DFT results

orthorhombic TiLa2O5 ([100] axis strained uniaxially by +2.4%) was studied in AM05, where its computed bandgap energy equals 3.32 eV.

Within GGA-PBEsol, Ge3Si (space group P3m1) is found to have a lowest ω_opt(Γ) (< 0 if imaginary) of 57.55 cm^-1.

α-beryllium diiodide was studied in HSE, where its computed bandgap energy equals 4.77 eV.

Within GGA-PBEsol, tetragonal Sn2Ti (space group I4/mcm) (remark: doubtful) is found to have a unit cell dimension c of 5.411 Å.

Within GGA-PBEsol, hexagonal ordered LaCl1.5Br1.5 (space group P-6) (remark: without LO-TO splitting) is found to have a maximum zone-center phonon frequency (no LO-TO splitting) of 231 cm^-1.

Within GFN1-xTB (tight binding), rhombohedral AlB3N4 (space group R3m) (under 1.5 GPa) (remark: doubtful) is found to have a hole effective mass (harmonic mean over directions) of 2.244 m0.

Within GGA-PBE, BaNiO3-type barium zirconium selenide (under 3 GPa) is found to have a volume per atom of 27.1 Å³/atom.

Within PBE+U, monoclinic V4Li2O11 (space group C2/m) is found to have a formation enthalpy of -2.34 eV per atom.

Within DFT-LDA, trigonal GeSSe (space group P-3m1) is found to have a lowest ω_opt(Γ) (< 0 if imaginary) of 28.20 cm^-1.

When CO2 (solid, Pa-3) is measured, the density is 1.594 g/cm³ (173 K). tetragonal CO2 (carbon dioxide) (space group I-42d) was studied in GGA-PBEsol, where its crystal density equals 3.188 g/cm³, its mean nearest-neighbour distance equals 1.396 Å, its unit cell dimension a equals 3.927 Å, its unit cell dimension c equals 5.945 Å and its average distance from the C site to its 4 nearest neighbors equals 1.396 Å.

Within GGA-PBEsol, K3Mo2O7Br (space group P63/mmc) is found to have a unit cell dimension a of 5.978 Å, a unit cell dimension c of 15.59 Å, a crystal density of 3.449 g/cm³ and a mean nearest-neighbour distance of 2.126 Å.

Within GGA-PBE, ZrTiSi2 (space group Pmn21) is found to have a longest Si bond length in the first coordination shell of 2.947 Å.